First-principles data

GaB₃As₂PSb in Cm | DFT (PBEsol) | elastic Debye temperature: 516.1 K
AlTi₂Si in P4/mmm | DFT (PBEsol) | elastic Debye temperature: 597.2 K
AlBNP in Pmc2₁ | DFT (PBEsol) | elastic Debye temperature: 783.5 K
K5AuO2Te in P4/mmm | DFT (PBEsol) | elastic Debye temperature: 198.3 K
BeSiSb₂ in I4̄2d | DFT (PBEsol) | elastic Debye temperature: 333.1 K
Ga3AlP2Sb2 in P3m1 | DFT (PBEsol) | elastic Debye temperature: 320.7 K
Na₈Se₃O in Pm3̄m | PET-OMAD-S (machine-learned potential) | elastic Debye temperature: 263.3 K
SnMgCs₂Te₄ in I4̄2m | DFT (PBEsol) | elastic Debye temperature: 132.0 K
Al₂S₃ in Imm2 | DFT (r2SCAN) | elastic Debye temperature: 385.7 K
CuGaSTe in I212121 | DFT (PBEsol) | elastic Debye temperature: 274.9 K
PtIrSi₂ in Pmn2₁ | DFT (PBEsol) | elastic Debye temperature: 392.4 K
NaGeCl3 in R3c | GAM | elastic Debye temperature: 143.4 K
Cs3RbBr4 in Cmmm | DFT (PBEsol) | elastic Debye temperature: 118.0 K
La2Rh in R-3m | DFT (PBEsol) (remark: doubtful: it relaxed to a cell whose proportions differ from the given one's by over 8%) | elastic Debye temperature: 146.2 K
Ca3SSe2 in P-3m1 | DFT (PBEsol) | elastic Debye temperature: 367.6 K
K2CaGe2S4 in C2/m | DFT (PBEsol) | elastic Debye temperature: 252.9 K
ZnRh₂Mo in P4/mmm | DFT (PBEsol) | elastic Debye temperature: 449.6 K
AlGa₂In₃P₆ in Pmm2 | PET-OMat-S (machine-learned potential) | elastic Debye temperature: 352.7 K
Ba₄N₂FI in R3̄m | DFT (PBEsol) | elastic Debye temperature: 214.8 K
NbAl₂LiO₆ in R3 | DFT (PBEsol) | elastic Debye temperature: 687.2 K
MoGaO₄F in P4/nmm | DFT (PBEsol) | elastic Debye temperature: 455.0 K
HfLi₂RbCsSe₄ in P2 | PET-MAD-S 1.6 (machine-learned potential) | elastic Debye temperature: 162.4 K
Cu₂Ba in P6/mmm | DFT (r2SCAN) | elastic Debye temperature: 208.8 K
ZnZr₂N in R3̄m | DFT (PBEsol) | elastic Debye temperature: 389.6 K